DFT results

rock-salt indium monoarsenide [Fm3̄m, cubic] by HSE06 → theoretical VBM–CBM gap 0.00 eV [experimental value: InAs (zincblende, F-43m): band gap 0.36 eV (300 K, direct)]
Nb₅Ru₆Pd [Immm, orthorhombic], (001) face, t_film = 19.1 Å by HSE06 → theoretical VBM–CBM gap 0.00 eV
germanium [P4₃2₁2, tetragonal] by HSE06 → theoretical VBM–CBM gap 0.97 eV
Zn₂Sn₂P₃Sb [P1, triclinic] by HSE06 → theoretical VBM–CBM gap 1.06 eV
MgZnPb₄Sn₄Te₁₀ [Pm, monoclinic] by PBEsol → theoretical VBM–CBM gap 0.21 eV
Ba₃Pd₂Cu₂ [C2/m, monoclinic], (010) face, t_film = 6.6 Å by PBEsol → theoretical VBM–CBM gap 0.00 eV
GaAs [Cmc21] by HSE06 → theoretical VBM–CBM gap 1.34 eV [experimental value: GaAs (phase not stated): band gap 1.42 eV (298 K, direct, high purity)]
AgZn₄ [C2/m, monoclinic], (100) face, t_film = 11.8 Å by HSEsol → theoretical VBM–CBM gap 0.00 eV
BaPd₂Ga [R3̄m, rhombohedral], (112̄0) face, t_film = 4.4 Å by optPBE-vdW → theoretical VBM–CBM gap 0.00 eV
CoFe [Pm3̄m, cubic], (110) face, t_film = 7.9 Å by PBEsol+DMFT → theoretical VBM–CBM gap 0.00 eV [experimental value: bulk CoFe (phase not stated): band gap 0 eV (metallic, no gap)]
ZrFe2Sn [Fm-3m] by WC → theoretical VBM–CBM gap 0.00 eV
Ru₄AuAl₅ [P4/mmm, tetragonal], (110) face, t_film = 8.6 Å by MS-B86bl → theoretical VBM–CBM gap 0.00 eV
PtSSe [P3̄m1, trigonal], isolated sheet, 2-layer by r²SCAN+rVV10 → theoretical VBM–CBM gap 1.16 eV
MgAg₃ [P6₃/mmc, hexagonal] by HSE06 → theoretical VBM–CBM gap 0.00 eV
Sr₂Pb [Pnma, orthorhombic], (001) face, t_film = 5.0 Å by PBEsol → theoretical VBM–CBM gap 0.00 eV
GaSiO₃ [P3̄1m, trigonal] by HSE06 → theoretical VBM–CBM gap 5.41 eV
KSmF4 [Pnma] by HSEsol → theoretical VBM–CBM gap 5.40 eV
Y₂GeSb [Cmcm, orthorhombic], (001) face, t_film = 8.2 Å by HSE06 → theoretical VBM–CBM gap 0.00 eV
Al₂Te₂Se [I4₁md, tetragonal] by DD-RSH-CAM → theoretical VBM–CBM gap 2.73 eV
Hf3ZrIn3 [P63/m] by HISS → theoretical VBM–CBM gap 0.00 eV
ZrPd₂Al₅ [I4/mmm, tetragonal], (100) face, t_film = 4.1 Å by HSE06 → theoretical VBM–CBM gap 0.00 eV
CaY2Te3, (010) film, about 9 Å thick by LDA → theoretical VBM–CBM gap 0.00 eV
CaCuAs [P6̄2m, hexagonal], (101̄0) face, t_film = 11.7 Å by LDA → theoretical VBM–CBM gap 0.00 eV
strontium monoxide, (101̄1)-oriented slab, roughly 15 Å in thickness, outermost O sites occupied by S by LDA → theoretical VBM–CBM gap 1.08 eV
Ta₁₀Nb, (001)-oriented slab, parent-cubic {510} orientation, thickness of about 7 Å, with replacement of the outermost tantalum by titanium by r2SCAN → theoretical VBM–CBM gap 0.00 eV
Mg₃RhAg₂ [P3̄m1, trigonal] by HISS → theoretical VBM–CBM gap 0.00 eV
Zr₄InC₂S [P6̄m2, hexagonal], (112̄0) face, t_film = 8.4 Å by MS-PBEl → theoretical VBM–CBM gap 0.00 eV
NbPt₂ [Immm, orthorhombic] by PBEsol → theoretical VBM–CBM gap 0.00 eV
Sr₂MgZnBi₄ [I4̄m2, tetragonal], (100) face, t_film = 11.4 Å by r2SCAN → theoretical VBM–CBM gap 0.00 eV
W₄Mo₃ [R3m, rhombohedral], (112̄0) face, t_film = 6.7 Å by PBEsol → theoretical VBM–CBM gap 0.00 eV
BaCuBSe₃ [C2/m, monoclinic], (100) face, t_film = 10.3 Å by HSE12s+SOC (remark: doubtful: the cells may differ in a second way, such as a distortion that only some of them made, so their differences needn't come from the stated change) → theoretical VBM–CBM gap 1.81 eV
Ag₃Hg₂In₃Se₈ [P4̄, tetragonal] by HISS → theoretical VBM–CBM gap 1.03 eV